Computed values

formula; symmetry; functional; remark; result
KGe2H3O5; P1; PBEsol; doubtful; hole mass (harmonic mean over directions) 2.738 m_e
Sr3W2O9; R-3m, No. 166; SOGGA; doubtful; hole mass (harmonic mean over directions) 1.392 m_e
CaSnSe2; R-3m; PBEsol; -; "hole mass (harmonic mean over directions) 0.245 m_e; shear modulus (Hill average) 29.93 GPa; Young's modulus (Hill average) 75.60 GPa; elastic constant C11 87.94 GPa; elastic constant C12 27.33 GPa"
Cs2LiAlCl6; Fm-3m, No. 225; LDA; doubtful; hole mass (harmonic mean over directions) 1.491 m_e
RaAgSF; P4/nmm; MS-PBEl; -; hole mass (harmonic mean over directions) 0.839 m_e
YCuS2; P-421m, No. 113; r2SCAN; doubtful; hole mass (harmonic mean over directions) 1.052 m_e
Mg2CdZnS4; Amm2, No. 38; r2SCAN+rVV10; -; hole mass (harmonic mean over directions) 0.626 m_e
Sr2Ca3Bi2O2; P-4m2, No. 115; optB86b-vdW; -; "hole mass (harmonic mean over directions) 0.186 m_e; energy of mixing from Sr5Bi2O2 and Ca5Bi2O2 in the P4/mmm structure 13.06 meV/atom"
Ca2BN2Cl; R-3m, No. 166; r2SCAN; doubtful; hole mass (harmonic mean over directions) 4.402 m_e
CsAcTeSe; R3m, No. 160; r2SCAN; doubtful; hole mass (harmonic mean over directions) 0.780 m_e
Sc4GaAlN6; Amm2, No. 38; PBEsol; -; "hole mass (harmonic mean over directions) 0.343 m_e; shear modulus (Hill average) 154.0 GPa; Young's modulus (Hill average) 371.8 GPa; Poisson's ratio (Hill average) 0.207; longitudinal speed of sound in a polycrystal 9.373 km/s"
Cd4SSe2Te; R3m, No. 160; r2SCAN; -; hole mass (harmonic mean over directions) 0.269 m_e
RbNa2As; Fm-3m, No. 225; r2SCAN; -; hole mass (harmonic mean over directions) 0.305 m_e
CdGeIn4O8; R3m; PBEsol+D3(BJ); doubtful: the gap is so narrow that the bands may be inverted; hole mass (harmonic mean over directions) 1.494 m_e
KNa2Au3BiSb; R3m; r2SCAN; doubtful: the gap is so narrow that the bands may be inverted; hole mass (harmonic mean over directions) 0.114 m_e
GaAlBiSb; Cc, No. 9; r2SCAN; doubtful: the gap is so narrow that the bands may be inverted; hole mass (harmonic mean over directions) 0.038 m_e